Computed values

At the r2SCAN meta-GGA level, ordered Mg<sub>0.5</sub>Zn<sub>0.5</sub>O (R3m) (remark: doubtful) shows a directionally averaged hole effective mass (harmonic mean) of 0.822 m₀.
According to DFT (PBE), Ga<sub>5</sub>C<sub>3</sub>N (P6<sub>3</sub>mc) (at the lattice parameters of Al<sub>5</sub>C<sub>3</sub>N) has a directionally averaged hole effective mass (harmonic mean) of 0.436 m₀.
According to MS2, In<sub>3</sub>P<sub>2</sub>As (C222<sub>1</sub>) has a directionally averaged hole effective mass (harmonic mean) of 0.099 m₀.
At the GLLB-SC level, bismuth selenide chloride (Pnma) shows a directionally averaged hole effective mass (harmonic mean) of 1.267 m₀.
According to DFT (PBEsol), MgCdZnO3 (P1) (P1 order with 69% unlike pairs) has a directionally averaged hole effective mass (harmonic mean) of 0.523 m₀ and a ΔE relative to the Cm ordered structure (50% unlike pairs) of -18.77 meV/atom.
At the GLLB-SC level, MgSnO3 (Pm-3m) (remark: doubtful) shows a directionally averaged hole effective mass (harmonic mean) of 1.450 m₀.
At the DFT (PBEsol) level, In2GaAlN4 (P3m1) (+2.4% uniaxial strain along [0001], other dimensions held) (remark: doubtful: the gap is so narrow that the bands may be inverted) shows a directionally averaged hole effective mass (harmonic mean) of 0.173 m₀.
At the PBE+D3(BJ) level, SnMgO<sub>2</sub> (Imma) shows a directionally averaged hole effective mass (harmonic mean) of 0.460 m₀.